- ScHf2Si2 [P4/mbm]: r2SCAN+SOC near-Fermi-level density of states (DOS, window half-width ≈ 0.2 eV) 0.839 states/eV per atom
- Ru3Rh2CoAl6 [No. 12]: r2SCAN+SOC (remark: doubtful: the average over energy may be far from the value at the Fermi level itself, and can even change the other way) near-Fermi-level density of states (DOS, window half-width ≈ 0.4 eV) 0.380 states/eV per atom
- Ta2Mo2C3 [No. 2]: HSE12s+SOC near-Fermi-level density of states (DOS, window half-width ≈ 0.4 eV) 0.319 states/eV per atom
- Y2Pt8P [No. 8], neutral yttrium-on-platinum antisite (YPt) (site 2 of 5), 33 atoms per supercell, pure elements as reference: GGA-PBEsol ΔEf 1.0 eV
- CoTeMoO6, neutral molybdenum monovacancy (VMo) in a sheet, periodic cell with 36 atoms: GGA-PBEsol (remark: not the ground state; doubtful) E_vac − E_CBM 5.3 eV
- PdAl [No. 198]: MS-B86bl calculated Eg 0.0 eV
- Ni2Al9 [P21/c], neutral Ni vacancy, 44-atom cell: r²SCAN average outward displacement of the defect's nearest neighbors -0.056 angstrom, largest displacement of a host atom 0.159 angstrom
- Hf3Rh2Al3 [P-62m], neutral Hf-on-Rh antisite, 24-atom cell, from the pure elements: r²SCAN ΔEf 4.1 eV
- Mg5Y [R32], (10-10) surface, 6.4 Å film: GGA-PBEsol surface energy σ 0.7 J m⁻²
- ScInGe2O7 [No. 5], zirconium atom occupying a scandium lattice site (ZrSc), substitution level 1/4: HSE calculated maximum bandgap in the neighbourhood of the Fermi energy 4.401 eV, calculated energy separation between the highest filled and lowest empty states 0.000 eV
- Ti2Mo2S7Te [No. 156], neutral tellurium-on-sulfur antisite (TeS) (site 6 of 7), periodic cell with 36 atoms: r2SCAN+D3(BJ) average outward displacement of the defect's nearest neighbors 0.124 angstrom, largest displacement of a host atom 0.150 angstrom
- SrZn5 [No. 191], zirconium atom occupying a strontium lattice site (ZrSr), substitution level 1/6: r²SCAN a 5.410 angstrom, c-axis lattice parameter 4.182 angstrom, mean dopant–neighbour distance over the 18 closest atoms 3.228 angstrom, change in average atomic volume -2.933 %